{"compound": "GaAs(110) passivated by one OH on each outermost Ga and one H on each outermost As", "system": "etch step *Ga + *OH + HCl(g) → *Ga-Cl + H2O(g) (HCl turning OH into H2O), 1.35 nm² supercell", "method": "r2SCAN+rVV10", "remark": "the saddle covers only a later part of the step; the surface is metastable, as it has a lower form", "gallium-chlorine distance in the transition-state geometry, for the bond that forms [angstrom]": 3.07, "oxygen-hydrogen distance in the transition-state geometry, for the bond that forms [angstrom]": 0.99, "chlorine-hydrogen distance in the transition-state geometry, for the bond that breaks [angstrom]": 2.03, "oxygen-gallium distance in the transition-state geometry, for the bond that breaks [angstrom]": 1.95, "lower bound on the barrier's imaginary frequency along the reaction coordinate at the transition state [1/cm]": 62}